Computed values

## second transition state for Al–N bond cleavage in AlCl2(H2O)-NH2 (AlN cluster model) by HCl in aqueous solution, 3 further explicit waters, etchant at 1 mol/L, its parts already together, a path on which the metal first binds the new group; at this point: Al-N breaks and H transfer
B3LYP-D4/C-PCM results
r(Al–N_leaving): 2.869 Å
imaginary frequency (absolute value): 185 cm⁻¹

## transition state of the gas-phase ligand exchange Ti(N(CH3)2)3Cp + Al(CH3)3 → Ti(N(CH3)2)2(CH3)Cp + Al(N(CH3)2)(CH3)2, singlet PES
ωB97X-D3(BJ) results
forming Al–N bond length: 1.86 Å
Mayer bond order of the developing aluminum–nitrogen bond: 0.77

## the second transition state in the aqueous cleavage of the Al-N bond of Al(OH)2(H2O)-NHAl(OH)2(H2O) (a cluster model of AlN) by H2O2 (keeping its O-O bond), 3 further explicit waters, etchant at 1 mol/L, a path on which the metal first binds the new group; at this point: Al-N breaks and H transfer
B3LYP-D4/C-PCM results
r(Al–N_leaving): 3.042 Å
imaginary frequency (absolute value): 99 cm⁻¹

## saddle point for breaking the Al-N bond of the Al(OH)2(H2O)-NH2 cluster (AlN model) by the OH⁻ anion in water, 3 further explicit waters, etchant at 1 mol/L, hydrolysis; at this point: Al-N breaks
B3LYP-D4/C-PCM results
r(Al–N_leaving): 2.796 Å
imaginary frequency (absolute value): 91 cm⁻¹

## transition state of the gas-phase ligand exchange W((CH3)3CN)2(N(CH3)2)2 + AlH3 → WH((CH3)3CN)2(N(CH3)2) + AlH2(N(CH3)2), step 2 of 2 on the singlet surface
ωB97X-V results
Al–N separation for the bond created by the reaction: 1.91 Å
Al-N MBO (bond formed on reaction): 0.74

## the product complex of the gas-phase ligand exchange Ti(N(CH3)2)4 + Al(CH3)2Cl → Ti(N(CH3)2)3Cl + Al(N(CH3)2)(CH3)2, singlet
ωB97X-D3(BJ) results
Al–N separation for the bond created by the reaction: 1.93 Å
Al-N MBO (bond formed on reaction): 0.59

## the second transition state in the aqueous cleavage of the Al-N bond of Al(OH)2(H2O)-NHAl(OH)2(H2O) (a cluster model of AlN) by H2SO4, 3 further explicit waters, etchant at 1 mol/L, its parts already together, a path on which the metal first binds the new group; at this point: Al-N breaks and H transfer
B3LYP-D4/C-PCM results
r(Al–N_leaving): 3.506 Å
imaginary frequency (absolute value): 70 cm⁻¹

## the product complex of the gas-phase ligand exchange Ti(N(CH3)2)2Cl2 + Al(CH3)3 → Ti(N(CH3)2)(CH3)Cl2 + Al(N(CH3)2)(CH3)2, singlet
ωB97X-D3(BJ) results
Al–N separation for the bond created by the reaction: 1.94 Å
Al-N MBO (bond formed on reaction): 0.56